Computed values

Within r²SCAN, Ca2CuZn (P4/mmm) is found to have an electronic density of states at the Fermi level N(E_F) of 0.72 per eV per atom. Within r²SCAN, ZrNi4B (P6/mmm) is found to have an electronic density of states at the Fermi level N(E_F) of 0.51 per eV per atom.